Simulation summary

formula; space group; case; theory; remark; result
rhombohedral Zn3HgSTe3; No. 160; -; HSE; -; computed bandgap 0.53 eV
orthorhombic Ga2AuMgBa; No. 44; -; HSE; -; DOS near E_F (about ±0.2 eV) 0.414 states/eV per atom
orthorhombic Mn2La2O3Te2; No. 71; -; r²SCAN; -; largest on-site spin moment 4.109 μB
zinc blende cobalt mononitride; -; -4.5% axial strain in the [110] direction; r²SCAN; without LO-TO splitting; maximum zone-center phonon frequency (no LO-TO splitting) 658 cm^-1